Computed values

r2SCAN+rVV10 gives LaHSe (P63/mmc) a ρ of 6.19 g/cm3 and an atomisation energy per atom of 4.87 eV per atom.
DFT (r2SCAN) gives LaKRb2F6 (P21/c) a ρ of 3.63 g/cm3, a signed distance to the hull of all other phases (positive above) of 43 meV atom⁻¹ and an atomisation energy per atom of 4.68 eV per atom.